Calculated properties

AgNi3Cu3Al (space group R3m); MACE-MPA-0 (machine-learned potential) (remark: without LO-TO splitting); top zone-centre optical mode 323 cm-1